Calculated properties

crystal  symmetry  case  functional  remark  result
tetragonal Fe8Ga  I4/mmm, tetragonal  -  MACE-MPA-0 (machine-learned potential)  -  frequency of the lowest Γ-point optical mode (negative values denote imaginary frequencies) 120.2 cm⁻¹
hexagonal Ti3Ir2Zn3  P-62m, hexagonal  neutral Zn interstitial, 24-atom cell, μi = μi(pure element)  r²SCAN+SOC  doubtful: it includes the strain energy of another functional's geometry  ΔEf -0.41 eV
tetragonal Pd8Al  I4/mmm, tetragonal  (001) facet, 7.7 Å thick  r²SCAN  -  average DOS within approximately ±0.2 eV of the Fermi level 1.116 states/eV per atom
tetragonal Ta2Mo5  I4/mmm, tetragonal  -  PET-MAD-S 1.6 (machine-learned potential)  -  single-crystal elastic constant C44 89.07 GPa; Poisson's ratio (Voigt–Reuss–Hill average) 0.273; longitudinal wave speed cL in a polycrystal 4.998 km/s; transverse elastic wave velocity in the polycrystal 2.793 km/s; Debye temperature derived from elastic moduli 365.0 K
monoclinic YSc2Hf3C6  C2/m, monoclinic  -  PET-OMAD-S (machine-learned potential)  -  bulk modulus 187 GPa
rhombohedral MgTe  R-3m, rhombohedral  neutral F interstitial defect, supercell of 28 atoms  DSH  -  largest on-site spin moment 0.095 μ_B
Mg4CdZn3O8  Pm  neutral Mg vacancy (site 2 of 4), 32-atom cell, from the pure elements  GGA-PBEsol  -  ΔEf 8.24 eV
monoclinic ordered TaWS3.5Se0.5  Cm, monoclinic  -  MS1  -  average DOS within approximately ±0.4 eV of the Fermi level 0.284 states/eV per atom
tetragonal Ca2RuNiGe2  P-4m2, tetragonal  neutral Ge antisite on the Ca site, 24-atom cell, μi = μi(pure element)  r²SCAN+rVV10  -  ΔEf 1.64 eV
monoclinic ordered Mg0.25Zn0.75O  P21/m, monoclinic  N at the O position (next to 3 Mg and 3 Zn), on 1 of 16 sublattice sites  AK13  -  total magnetization of the cell 1.002 μ_B; largest on-site spin moment 0.412 μ_B
monoclinic ordered Hg0.5Zn0.5S0.5Se0.5  Pm, monoclinic  (010) facet, 14.1 Å thick  vdW-DF2  -  theoretical minimum direct energy gap 0.756 eV
Sc5GeSe5  C2/m  (100) surface, 17.1 Å film  r²SCAN  -  average distance from each atom to its closest neighbor 2.665 Å; slab thickness between the outermost nuclei 15.80 Å; minimum distance between any two atoms 2.565 Å